formula & space group & system & functional & remark & result \\
\hline
hydroxylated wurtzite ZnO(0001) (5.6 bridging OH/nm²) & - & reaction OH* + aniline → NHPh* + H2O, 1.08 nm² cell & HSE06-D3(BJ)//r²SCAN+rVV10 & not checked against measurements; the polar slab has an unscreened field & reaction energy with the products still adsorbed, referenced to the separated reactants -1.37 eV; reaction energy including product desorption, relative to the separated reactants -0.42 eV; byproduct desorption energy, E$_{des}$ 0.95 eV \\
amorphous oxide of Ga and Zn in the atomic ratio 2:1 & - & O atom (bonded to 2 Ga and 1 Zn at 1.85 to 1.96 Å), defect-free, quenched sample 2 & LAK on r²SCAN geometries & such values missed their lab check; a learned potential made the glass & ¹⁷O C_Q 5.34 MHz \\
m-ZrO$_2$(-111), initially bare, θ(HF) = 6.8 nm⁻² & - & reaction HF(g) → HF(surface, split or whole), 1.33 nm² cell & RPBE//r²SCAN+rVV10 & not checked against measurements; a rebuilt layer, which a real surface needn't reach & avg. reaction energy, zero to current coverage -1.20 eV; coverage-averaged reaction energy, 5.3 nm⁻² → this coverage -1.18 eV \\
Al(CH$_3$)ClF(a) → AlClF(a) + CH$_3$(a), IrAl(110), Al/Ir termination & - & - & optB88-vdW//rev-vdW-DF2 & the same calculation in rev-vdW-DF2 missed its lab check; an earlier saddle may be higher & barrier height from the adsorbed reactant to the transition state 0.40 eV; apparent activation energy relative to the gas-phase reactant -1.68 eV \\
Ge(100)-(2×1), with one OH and one H on each dimer, and every OH on the same side of the row & - & reaction O-H* + GaMe3 → O-GaMe2* + CH4 (first ligand exchange), 1.28 nm² cell & RPBE//r²SCAN+rVV10 & not checked against measurements & E$_{ads}$ before reaction (negative = bound) 0.11 eV; E$_{rxn}$ (separated products vs. separated reactants) -0.70 eV; reaction energy ΔE, separated reactants → separated products, at the most favorable site found -0.99 eV; reaction energy excluding product desorption (separated reactants to adsorbed products) -0.61 eV; E$_{des}$ (product) -0.09 eV \\
Si0.5Ge0.5(100)-(2×1), with one F on each dimer atom & - & etch step (*Si)2(*SiF)GeF + HF(g) → (*Si)2GeF2 + *SiHF (HF breaking the Ge-Si dimer bond), at a site where one Ge atom starts bonded to F at 1.74, Si at 2.40, Si at 2.41, Si at 2.46 Å, 1.22 nm² cell & RPBE//r²SCAN+rVV10 & r2SCAN+rVV10 missed its lab check on barriers; one random arrangement of the alloy & activation energy E$_a$, referenced to the adsorbed state 1.45 eV; transition state energy with respect to the separated reactants 1.45 eV; activation energy of the reverse reaction 1.62 eV \\
gas-phase ion-pair formation e⁻ + Ti(OEt) → Ti⁺ + OEt⁻ + e⁻ & - & - & ωB97M-V//ωB97X-D3(BJ) & not checked against measurements; unsure, as CCSD(T) disagrees; a ground state's spin is unsure & E$_{th}$ (thermochemical, 0 K) 8.82 eV \\
amorphous oxide with a metal composition of In:Ga:Zn = 3:1:2 & - & O atom (neighbours Zn at 2.12 Å (which has 5 O), In at 2.14 Å (6 O), In at 2.23 Å (4 O), In at 2.25 Å (6 O); 3.32 Å from the defect) at an O vacancy (charge +1; the missing O was bonded to 2 In, 1 Ga and 1 Zn; nearest metals In at 1.7 Å, In at 1.9 Å, Ga at 2.2 Å, Zn at 3.0 Å and Ga at 3.4 Å) & DFT (r2SCAN) & a learned potential made the glass; it may ionize in a larger cell; this form is never the stable one in HSE06 & N$_s$↑ − N$_s$↓ in the atom's PAW sphere 0.005 electrons; atomic p spin population (PAW sphere) 0.044 electrons \\
amorphous oxide with a metal composition of In:Ga:Zn = 1:3:2 & - & Zn atom (bonded to 4 O at 1.88 to 2.06 Å), defect-free, quenched sample 2 & DFT (r2SCAN) & such values missed their lab check; a learned potential made the glass & electric quadrupole interaction constant C_Q(⁶⁷Zn) -27.8 MHz; EFG asymmetry parameter η 0.43 \\
Pt_2 supported on the 0.25 ML (2×2) phase of hcp-bound O on Ru(0001) & - & lowest form found, unreacted with the surface & RPBE & the same calculation in r2SCAN+rVV10 missed its lab check; rests on an intact structure that is metastable against reacting with the surface & energy gain per atom on clustering of isolated adatoms (positive if clustering is favourable) 0.03 eV; reaction energy for cluster(N) → cluster(N−1) + isolated adatom, all adsorbed 0.06 eV; E/atom above the bulk metal 0.88 eV; mean adsorption energy per atom relative to free atoms (positive = exothermic) 3.95 eV \\
ZrSi & Cmcm & C on Si's site & r²SCAN + defect scattering theory & not checked against measurements & Δρ$_0$,avg/c in the dilute limit 7.44 μΩ cm per at.%; dilute-limit defect resistivity per at.% for current along a 8.46 μΩ cm per at.%; b-axis residual resistivity per atomic percent in the dilute limit 7.34 μΩ cm per at.%; specific residual resistivity along the c axis (dilute limit) 6.53 μΩ cm per at.% \\
Al-substituting W at the [001] symmetric tilt Σ5 (310) grain boundary in CsCl-type RhAl & - & substituting on the most compressed Al site, one solute atom per 0.84 nm² & DFT (r2SCAN) & not checked against measurements & ΔE$_{seg}$ from a substitutional site in bulk RhAl (negative = attractive) -1.01 eV \\
amorphous oxide of In and Zn in the atomic ratio 1:1 & - & O atom (neighbours Zn at 1.85 Å (which has 3 O), In at 2.09 Å (5 O), Zn at 2.10 Å (4 O), Zn at 2.22 Å (4 O); 2.76 Å from the defect) at an O vacancy (charge 0; the missing O was bonded to 2 In and 3 Zn; nearest metals Zn at 1.7 Å, In at 2.0 Å, Zn at 2.2 Å, Zn at 2.6 Å and In at 2.6 Å) & r²SCAN with half a core hole & such values missed their lab check; a learned potential made the glass & E$_{onset}$(with defect) − E$_{onset}$(without defect) for the same atom's O K-edge absorption -0.03 eV; centre-of-gravity shift of the O K-edge absorption spectrum with respect to the same atom in the defect-free cell -0.21 eV \\
TiO$_2$ in non-crystalline form & - & one Ne atom, at one cell's bottleneck, in a ring of 5 Ti and 5 O atoms, centred 1.64 Å from the nearest atom of the undisturbed glass, closest contact Ne to O 2.23 Å, at the transition state & r²SCAN+rVV10 & a learned potential made the glass & guest harm. vib. freq. (highest, glass fixed) 390 cm-1; 2nd highest harmonic vibrational wavenumber of the guest in the rigid glass 270 cm-1 \\
Be-doped monoclinic ZrO$_2$ (P21/c) with Be on 3.12% of cation sites and charge-compensating vacancies on 1.56% of O sites & - & clamped to the polar phase's (001) plane at -2% biaxial strain, in its own lowest orientation, one quasi-random Zr31BeO63 cell & r²SCAN+rVV10 & - & Z*(Be), mean 2.01 e; Z*(Zr), mean 5.29 e; Z*(O), mean -2.63 e \\
Sb substituting for Si at the (131) twin boundary in C54 TiSi2 & - & substituting for Si 0.4 Å from the boundary plane, one solute atom per 0.73 nm², with a the shortest axis and c the longest & DFT (r2SCAN) & not checked against measurements & ΔE$_{seg}$ from a substitutional site in bulk TiSi$_2$ (negative = attractive) 0.08 eV \\
pristine Cu(111) & - & (cyclopentadienyl)tris(dimethylamido)hafnium adsorbed on a full inhibitor layer of ethanol (bound by EtOH → C2H5O* + ½ H2; 4.7 per nm²), less one molecule per cell,, 1.48 nm² cell & transition-state theory on optB88-vdW//r²SCAN+rVV10 & not checked against measurements; the inhibitors move aside, over an unknown barrier; with estimated vibrations & activation energy of non-dissociative desorption at 250 °C (Arrhenius) 0.92 eV; log10(k$_{des}$/s⁻¹) for molecular desorption at 150 °C 8.1; log10(k$_{des}$/s⁻¹) for molecular desorption at 250 °C 10.2; log10(k$_{des}$/s⁻¹) for molecular desorption at 350 °C 11.7 \\
InGaZnO$_4$ & P2/m, no. 10 & (Zn$_{\mathrm{Ga}}$–Al$_{\mathrm{Ga}}$) defect complex, Ga and Zn ordered in rows, charge 0, spin 1/2, about Cs symmetry, nucleus: Zn with 4 O at 1.94 to 1.99 Å, part of the defect, 2.54 Å from the atom with the most spin & hybrid DFT (HSE06) & the isotropic part lacks core polarization & a$_{iso}$(⁶⁷Zn) -18.3 MHz; axial hyperfine parameter b(⁶⁷Zn) (where A∥ = a + 2b) 1.80 MHz \\
amorphous oxide with a metal composition of In:Ga:Zn = 1:4:1 & - & O vacancy (charge +1; the missing O was bonded to 1 Ga and 2 Zn; nearest metals Zn at 1.6 Å, Ga at 2.0 Å, Zn at 2.2 Å, Ga at 3.2 Å and In at 3.6 Å) & hybrid DFT (HSE06) & not checked against measurements; a learned potential made the glass & energy relative to the average of the two neighboring charge states (positive if this form is never stable) 0.84 eV \\
beta-Si$_3$N$_4$ & P6$_3$/m, no. 176 & (C$_{\mathrm{N}}$–B$_{\mathrm{Si}}$) defect complex, charge +2, on the N site with 3 Si at 1.73 Å, atom: B with 3 N at 1.46 to 1.52 Å, part of the defect & PBEsol ΔSCF on r²SCAN geometries & such values missed their lab check, which had only other elements & B 1s XPS chemical shift vs. B on the Si site (q = -1) 1.47 eV \\
gas-phase ligand exchange between MoF$_6$ and AlI$_3$ to form MoF$_5$I and AlFI$_2$ & - & - & transition-state theory with Eckart tunneling on ωB97M-V//ωB97X-D3(BJ) (ωB97X-V for some structures) & not checked against measurements; overstated, as the saddle lies below the reactants & log10(k$_∞$/k$_{coll}$) at 100 °C -4.7; log10(k$_∞$/k$_{coll}$) at 200 °C -4.8; log10(k$_∞$/k$_{coll}$) at 300 °C -4.8; log10(k$_∞$/k$_{coll}$) at 400 °C -4.9 \\
Si–O bond cleavage in SiF$_3$-OSi(OSiH$_3$)$_3$ (a cluster model of SiO$_2$) by OH⁻ in aqueous solution & - & 3 further explicit waters, etchant at 1 mol/L, associative path & ωB97M-V/SMD//B3LYP-D4 & this method missed its lab check & Gibbs free energy of association of the separated reactants into the reactant complex at 25 °C 31.2 kJ mol⁻¹; Gibbs free energy of the first intermediate (adduct) relative to the separated reactants at 25 °C -92.4 kJ mol⁻¹; ΔG(separated reactants → transition state 2) for forming the Si–O bond at 25 °C -60.5 kJ mol⁻¹; ΔG(IM2) relative to isolated reactants (adduct, T = 25 °C) -68.8 kJ mol⁻¹; G(TS3) − G(separated reactants) at 25 °C for Si–O bond breaking with 3 H transfers -23.1 kJ mol⁻¹; relative Gibbs energy of the post-reaction complex (25 °C, separated reactants as zero) -76.4 kJ mol⁻¹ \\
the reaction cyclo[CH(SiH)CHCHCHCH]* → cyclo[CH(Si)CHCHCHCH]* + H* on Si-terminated NbSi2(10-12) & - & - & harmonic transition-state theory on optB88-vdW//rev-vdW-DF2 & the same calculation in rev-vdW-DF2 missed its lab check on barriers & 200 °C forward rate constant, log10(k/s⁻¹) 13.0; 300 °C forward rate constant, log10(k/s⁻¹) 13.0; 400 °C forward rate constant, log10(k/s⁻¹) 13.0; log10 of the site-normalized backward rate constant in s⁻¹ at unit coverages, 300 °C 9.7 \\
N-bonded H$_i$⁺ at the (21-30) 180° domain wall in w-AlN & - & an IDB* with a kink every 2½ cells, whose step moves those kinks, charge +1, one defect per 82 Å² of wall & PBEsol on r²SCAN+rVV10 geometries & not checked against measurements; the defect partly reverses its neighbours; uncorrected for its images' field, which can attract the wall & ΔE‡ of the domain-wall step through the defect, easier direction 0.741 eV; energy barrier for the domain wall to step through the defect in the harder direction 0.746 eV; highest overall energy barrier for domain-wall motion past the defect in the easier direction 1.511 eV; overall migration barrier of the domain wall past the defect in the harder direction 1.600 eV \\
cleavage of free WOF$_2$⁺ into WF$_2$ and O with the charge retained on the O fragment & - & - & ωB97M-V//ωB97X-D3(BJ) & not checked against measurements; a ground state's spin is unsure & energy of dissociation at 0 K 11.69 eV \\
pristine W(110) & - & one impact of a neutral 15 eV Ar atom, incident along the normal, on a line that passes 0.87 Å from W at the top and 0.84 Å from W 2.1 Å below the top, slab at 0 K, at the moment of the greatest force on the projectile & RPBE on r²SCAN geometries & not checked against measurements; one trajectory, not a mean & E$_{pot}$ − E$_{pot}$(slab at rest, projectile at ∞) 11.56 eV \\
amorphous In-Zn oxide (In:Zn = 1:3) & - & O atom (of a hydroxyl; neighbours Zn at 2.08 Å (which has 4 O), Zn at 2.09 Å (4 O), In at 2.32 Å (5 O); H at 0.974 Å; 0.97 Å from the defect) at an O vacancy holding two H (charge +2; as one H on metal and a hydroxyl; the missing O was bonded to 3 In and 1 Zn; nearest metals Zn at 2.1 Å, In at 2.1 Å, In at 2.2 Å, In at 2.7 Å and Zn at 2.8 Å) & DFT (r2SCAN) & not checked against measurements; a learned potential made the glass; without the cell's charged background, about 0.2 eV higher per unit of positive charge; with the core hole its sign may differ & O 1s XPS binding energy shift (initial-state approximation) referenced to the mean of all O sites in the defect-free film 0.88 eV; O 1s binding energy shift in the initial-state approximation, relative to the same atom without the defect 1.24 eV \\
HfSiO4 & I41/amd & vacancy of O next to a vacancy of O, charge -3, spin 1/2, about C1 symmetry, nucleus: O with 1 Si at 1.62 Å and 2 Hf at 2.09 to 2.26 Å, 2.26 Å from the atom with the most spin & PBEsol on HSE06 geometries & - & ¹⁷O A$_{iso}$ -6.74 MHz; ¹⁷O dipolar hyperfine coupling T (A∥ = a$_{iso}$ + 2T) -4.18 MHz; ¹⁷O quadrupole coupling constant -2.86 MHz; atomic spin population (Voronoi partitioning) 0.045 electrons \\
pristine Mo(110) & - & MoCl5 adsorbed on a full inhibitor layer of 3-hexyne (bound by hexyne → C6H9* + ½ H2; 3.3 per nm²), less one molecule per cell,, 1.54 nm² cell, gas at 10 Pa & transition-state theory on r²SCAN+rVV10 & not checked against measurements; with estimated vibrations & log10 of the equilibrium fractional coverage of the molecular (non-dissociated) precursor state at 400 °C, ignoring its reactions 0.0 \\
3C-SiC & F-43m & Pt on C's site, neutral, 1e20 defects/cm³ & PBEsol (partly with r²SCAN force constants) + T-matrix and Boltzmann transport & the same calculation in r2SCAN missed its lab check; from a small supercell, whose images affect the defect strongly & LTC at room temperature with the defect modelled solely by its mass difference ΔM 153 W m-1 K-1; lattice thermal conductivity κ$_L$ at room temperature including only the force-constant perturbation of the defect 246 W m-1 K-1 \\
Ca-Si co-doped wurtzite AlN with 8.33% Ca and 8.33% Si on the cation sites & - & (0001) film at 0% biaxial strain, one quasi-random Al40Ca4Si4N48 cell, single domain & r²SCAN+rVV10 & not checked against measurements & elastic stiffness C$_{11}$ 355 GPa; elastic stiffness C$_{12}$ 132 GPa; elastic stiffness C$_{13}$ 111 GPa; elastic stiffness C$_{33}$ 333 GPa; elastic stiffness C$_{44}$ 104 GPa \\
β-PdZn & P4/mmm, no. 123 & averaged over orientations, single crystal with fully diffuse surfaces & RPBE + a Boltzmann size-effect model & not checked against measurements; its bulk resistivity comes from a calculation that missed its lab check & thin-film resistivity at 295 K and 5 nm thickness 16.3 μΩ-cm; thin-film resistivity at 295 K and 10 nm thickness 10.8 μΩ-cm; thin-film resistivity at 295 K and 20 nm thickness 7.75 μΩ-cm; thin-film resistivity at 295 K and 50 nm thickness 5.76 μΩ-cm \\